DFT results

WIr2 [Cmcm], (001) surface
functional: learned potential, on a structure that it relaxed and DFT didn't
adsorption energy of N by a learned potential, which relaxed the structure: -1.15 eV
adsorption energy of O by a learned potential, which relaxed the structure: -0.96 eV
adsorption energy of N less that of O by a learned potential, which relaxed the structure: -0.19 eV

CaRh3 [R-3m], (0001) surface
functional: PET-MAD, on a structure that it relaxed and DFT didn't
adsorption energy of N by a learned potential, which relaxed the structure: -0.72 eV

RuIr2Zn intermetallic [I-4m2], (112) surface
functional: learned potential, on a structure that it relaxed and DFT didn't
adsorption energy of N by a learned potential, which relaxed the structure: -0.56 eV
adsorption energy of O by a learned potential, which relaxed the structure: 0.36 eV
adsorption energy of N less that of O by a learned potential, which relaxed the structure: -0.92 eV

Tm2BC2 [I4/mmm], (110) surface
functional: PET-MAD, on a structure that it relaxed and DFT didn't
adsorption energy of N by a learned potential, which relaxed the structure: 0.04 eV

cobalt iridium phosphide (Co5Ir3P4) [P-4m2], (001) surface
functional: PET-MAD, on a structure that it relaxed and DFT didn't
adsorption energy of N by a learned potential, which relaxed the structure: -0.58 eV
adsorption energy of O by a learned potential, which relaxed the structure: 0.47 eV
adsorption energy of N less that of O by a learned potential, which relaxed the structure: -1.05 eV

calcium copper phosphide (Ca4Cu3P3) [R3m], (0001) surface
functional: learned potential, on a structure that it relaxed and DFT didn't
adsorption energy of N by a learned potential, which relaxed the structure: -0.51 eV

Ir3Ga [Pm-3m], (111) surface
functional: learned potential, on a structure that it relaxed and DFT didn't
adsorption energy of N by a learned potential, which relaxed the structure: -0.66 eV
adsorption energy of O by a learned potential, which relaxed the structure: 0.44 eV
adsorption energy of N less that of O by a learned potential, which relaxed the structure: -1.10 eV

ScNiAl2 intermetallic [Cmcm], (010) surface
functional: learned potential, on a structure that it relaxed and DFT didn't
adsorption energy of N by a learned potential, which relaxed the structure: -2.09 eV

MgRh6P4 [P-6m2], (10-11) surface
functional: PET-MAD, on a structure that it relaxed and DFT didn't
adsorption energy of N by a learned potential, which relaxed the structure: 0.62 eV
adsorption energy of O by a learned potential, which relaxed the structure: 0.19 eV
adsorption energy of N less that of O by a learned potential, which relaxed the structure: 0.43 eV

lanthanum rhodium gallium germanide (LaRh6GaGe3) [P-6m2], (20-21) surface
functional: learned potential, on a structure that it relaxed and DFT didn't
adsorption energy of N by a learned potential, which relaxed the structure: -0.47 eV
adsorption energy of O by a learned potential, which relaxed the structure: -0.37 eV
adsorption energy of N less that of O by a learned potential, which relaxed the structure: -0.10 eV

RuOsIr2 intermetallic [R3m], (0001) surface
functional: learned potential, on a structure that it relaxed and DFT didn't
adsorption energy of N by a learned potential, which relaxed the structure: 0.39 eV
adsorption energy of O by a learned potential, which relaxed the structure: 1.15 eV
adsorption energy of N less that of O by a learned potential, which relaxed the structure: -0.76 eV

scandium nickel carbide (ScNiC2) [P4/nmm], (111) surface
functional: learned potential, on a structure that it relaxed and DFT didn't
adsorption energy of N by a learned potential, which relaxed the structure: 0.23 eV
adsorption energy of O by a learned potential, which relaxed the structure: -0.56 eV
adsorption energy of N less that of O by a learned potential, which relaxed the structure: 0.79 eV

Mo2TcC3 [P-62m], (11-20) surface
functional: learned potential, on a structure that it relaxed and DFT didn't
adsorption energy of N by a learned potential, which relaxed the structure: -0.89 eV

Rh2Ir2Be3 intermetallic [I4/mmm], (001) surface
functional: PET-MAD, on a structure that it relaxed and DFT didn't
adsorption energy of N by a learned potential, which relaxed the structure: -1.18 eV
adsorption energy of O by a learned potential, which relaxed the structure: 0.00 eV
adsorption energy of N less that of O by a learned potential, which relaxed the structure: -1.18 eV

SnHf2N MAX phase, (0001) surface
functional: learned potential, on a structure that it relaxed and DFT didn't
adsorption energy of N by a learned potential, which relaxed the structure: -2.98 eV